DFT results

* amorphous In-Ga-O with In:Ga = 1:5, Ga atom (bonded to 4 O; 2.90 Å from the defect) at an O vacancy holding two H (charge 0; as two H on metals; the missing O was bonded to 1 In and 2 Ga; nearest metals Ga at 1.6 Å, Ga at 2.1 Å, In at 2.4 Å, Ga at 3.2 Å and Ga at 3.6 Å): r2SCAN (remark: not checked against measurements; a learned potential made the glass; with the core hole its sign may differ) Ga 1s binding energy shift in the initial-state approximation, relative to the Ga mean in the pristine film -0.19 eV, Ga 1s binding energy shift in the initial-state approximation, relative to the same atom without the defect 0.02 eV
* amorphous In-Ga-O with In:Ga = 1:2, Ga atom (neighbours O at 1.77, 1.86, 1.86 and 1.93 Å; nearest metal Ga at 3.15 Å), quenched, defect-free, sample ID 7: r2SCAN (remark: not checked against measurements; a learned potential made the glass) Ga 1s binding energy shift in the initial-state approximation, relative to the Ga mean in the pristine film -0.20 eV
* amorphous InGaZnO_x (In/Ga/Zn molar ratio 3/2/1), Ga atom (bonded to 5 O; to 4 O without the defect; 3.93 Å from the defect) at an O vacancy holding two H (charge 0; as two H on metals; the missing O was bonded to 3 In and 1 Ga; nearest metals In at 2.1 Å, Ga at 2.2 Å, In at 2.4 Å, In at 2.4 Å and Ga at 3.7 Å): r2SCAN (remark: not checked against measurements; a learned potential made the glass; with the core hole its sign may differ) Ga 1s binding energy shift in the initial-state approximation, relative to the Ga mean in the pristine film -0.40 eV, Ga 1s binding energy shift in the initial-state approximation, relative to the same atom without the defect -0.22 eV
* amorphous Ga-Zn-O with Ga:Zn = 2:1, Ga atom (neighbours O at 1.95, 1.95, 1.96 and 1.99 Å; H at 1.69 Å; nearest metal Ga at 2.67 Å; 1.69 Å from the defect) at an O vacancy with one H 2.0 Å away (charge -1; as H on metal; the missing O was bonded to 2 Ga and 2 Zn; the metals nearest to the vacant site are Ga at 1.5 Å, Zn at 1.6 Å, Ga at 2.0 Å, Zn at 2.7 Å and Zn at 2.8 Å): r2SCAN (remark: not checked against measurements; a learned potential made the glass; metals trap two of the electrons; without the cell's charged background, about 0.2 eV higher per unit of positive charge; with the core hole its sign may differ) Ga 1s binding energy shift in the initial-state approximation, relative to the Ga mean in the pristine film -0.06 eV, Ga 1s binding energy shift in the initial-state approximation, relative to the same atom without the defect -0.14 eV
* amorphous In-Ga-Zn oxide (In:Ga:Zn = 2:3:1), Ga atom (bonded to 4 O; 3.42 Å from the defect) at an O vacancy with one H 3.4 Å away (charge -1; as H on metal; the missing O was bonded to 2 In, 1 Ga and 1 Zn; the metals nearest to the vacant site are In at 1.5 Å, In at 1.8 Å, In at 2.6 Å, In at 2.8 Å and Ga at 3.4 Å): r2SCAN (remark: not checked against measurements; a learned potential made the glass; metals trap two of the electrons, and in HSE06 such forms are almost never as stable as charge +1; without the cell's charged background, about 0.2 eV higher per unit of positive charge; with the core hole its sign may differ) Ga 1s binding energy shift in the initial-state approximation, relative to the Ga mean in the pristine film 0.45 eV, Ga 1s binding energy shift in the initial-state approximation, relative to the same atom without the defect 0.12 eV
* amorphous InGaZnO_x (In/Ga/Zn molar ratio 1/4/1), Ga atom (bonded to 5 O; 3.41 Å from the defect) at interstitial H (charge +1; as a hydroxyl; nearest metals Zn at 2.4 Å, Ga at 2.6 Å, In at 2.7 Å, Ga at 2.9 Å and Ga at 3.3 Å): r2SCAN (remark: not checked against measurements; a learned potential made the glass; without the cell's charged background, about 0.2 eV higher per unit of positive charge; with the core hole its sign may differ) Ga 1s binding energy shift in the initial-state approximation, relative to the Ga mean in the pristine film 0.19 eV, Ga 1s binding energy shift in the initial-state approximation, relative to the same atom without the defect 0.01 eV
* amorphous InGaZnO_x (In/Ga/Zn molar ratio 1/2/1), Ga atom (bonded to 4 O; 3.47 Å from the defect) at an O vacancy holding one H (charge -1; as H on metal; the missing O was bonded to 1 In and 2 Ga; nearest metals Ga at 1.7 Å, Ga at 2.1 Å, Ga at 2.5 Å, In at 3.2 Å and In at 3.4 Å): r2SCAN (remark: not checked against measurements; a learned potential made the glass; metals trap two of the electrons, and in HSE06 such forms are almost never as stable as charge +1; includes a lasting rearrangement of the glass; without the cell's charged background, about 0.2 eV higher per unit of positive charge; with the core hole its sign may differ) Ga 1s binding energy shift in the initial-state approximation, relative to the Ga mean in the pristine film 0.34 eV, Ga 1s binding energy shift in the initial-state approximation, relative to the same atom without the defect 0.18 eV
* amorphous Ga-Zn-O with Ga:Zn = 5:1, Ga atom (bonded to 5 O; 3.54 Å from the defect) at an O vacancy holding two H (charge 0; as two H on metals; the missing O was bonded to 3 Ga; nearest metals Ga at 1.7 Å, Ga at 1.9 Å, Ga at 2.1 Å, Zn at 2.9 Å and Ga at 3.0 Å): r2SCAN (remark: not checked against measurements; a learned potential made the glass; with the core hole its sign may differ) Ga 1s binding energy shift in the initial-state approximation, relative to the Ga mean in the pristine film -0.03 eV, Ga 1s binding energy shift in the initial-state approximation, relative to the same atom without the defect 0.03 eV